First-principles data

Task: estimate the HSE06 result for AuPbAs (space group P2<sub>1</sub>3).
Answer: formation enthalpy 0.02 eV per atom

Task: estimate the WC result for Ba2LaTaO6 (space group C2/m) (+1% uniaxial strain along [100]).
Answer: calculated band gap 3.52 eV

Q: What does HSE06+D3 give for β-O (space group R-3m) (+2% biaxial strain in the (0001) plane)?
A: The theoretical density is 1.351 g cm⁻³ and the out-of-plane strain normal to (0001) is -0.812 %.
In experiments on unstrained O2 (β, R-3m), the density is 1.495 g/cm³ (crystallographic).

Task: estimate the MACE-MPA-0 (machine-learned potential) result for ordered In<sub>0.75</sub>Ga<sub>0.25</sub>P<sub>0.5</sub>Sb<sub>0.5</sub> (space group Pm).
Answer: formation enthalpy -0.11 eV per atom

Q: What does HSE06 give for Cs<sub>2</sub>AuBi (space group Cmcm) ((001)-plane biaxial strain: -1.5%)?
A: The calculated band gap is 1.31 eV.

Task: estimate the HSE06 result for Zn<sub>3</sub>CuS<sub>4</sub> (space group P-43m).
Answer: calculated band gap 0.00 eV

Task: estimate the HSE06 result for TiIr<sub>2</sub>Ga (space group I4/mmm) (-3% uniaxial deformation along [001]).
Answer: D(E) averaged from about 0.2 eV below to about 0.2 eV above E<sub>F</sub> 0.190 states/eV per atom, average v<sub>F</sub> 8.726 10⁵ m/s, energy relative to the unstrained structure 12.19 meV per atom and uniaxial stress (tension positive) -9.096 GPa

Task: estimate the PBEsol result for NbFeIr<sub>2</sub> (space group P4/mmm) (remark: without LO-TO splitting).
Answer: ω<sub>max</sub>(Γ) 212 cm^-1

Q: What does r2SCAN give for Ba<sub>3</sub>ZnSe<sub>4</sub> (space group R-3c) (+1.6% [0001] uniaxial strain, lateral dimensions fixed)?
A: The median energy of optical transitions is 5.884 eV, the energy relative to the unstrained structure is 1.462 meV per atom and the uniaxial stress (tension positive) is 0.959 GPa.

Task: estimate the PET-OMat-S (machine-learned potential) result for TaPd<sub>4</sub>Au<sub>3</sub> (space group I4/mmm).
Answer: mean atomic volume 16.5 Å3/atom

Task: estimate the PBEsol result for Ta<sub>2</sub>CrCu (space group P4/mmm).
Answer: D(E) averaged from about 0.2 eV below to about 0.2 eV above E<sub>F</sub> 0.908 states/eV per atom, average v<sub>F</sub> 2.901 10⁵ m/s, Voigt–Reuss–Hill shear modulus 45.40 GPa, VRH Young's modulus 127.3 GPa, elastic stiffness coefficient c<sub>11</sub> 304.6 GPa and elastic stiffness coefficient c<sub>12</sub> 193.7 GPa

Task: estimate the r2SCAN+SOC result for CeRuBiO (space group P4/nmm).
Answer: D(E) averaged from about 0.2 eV below to about 0.2 eV above E<sub>F</sub> 1.306 states/eV per atom, largest atomic spin magnetic moment 0.815 Bohr magnetons and maximum on-site orbital magnetic moment (absolute value) 0.255 Bohr magnetons

Task: estimate the PET-OMAD-S (machine-learned potential) result for ZnInSiN<sub>3</sub> (space group Cc).
Answer: bulk modulus 171 GPa

Q: What does optB88-vdW give for CuPdSn<sub>6</sub> (space group R-3) (keeping the CuAuSn<sub>6</sub> lattice)?
A: The calculated band gap is 0.00 eV.

Task: estimate the r2SCAN result for double perovskite Sr<sub>2</sub>AlNbO<sub>6</sub> (+1.2% uniaxial deformation along [111]).
Answer: calculated minimum direct energy gap 3.450 eV

Task: estimate the PBEsol result for ordered Zr<sub>0.5</sub>Ti<sub>0.5</sub>GeSe (space group P4mm).
Answer: Voigt–Reuss–Hill shear modulus 79.03 GPa, VRH Young's modulus 194.0 GPa, elastic stiffness coefficient c<sub>11</sub> 212.7 GPa, elastic stiffness coefficient c<sub>12</sub> 79.93 GPa, elastic stiffness coefficient c<sub>13</sub> 69.61 GPa and elastic stiffness coefficient c<sub>33</sub> 204.8 GPa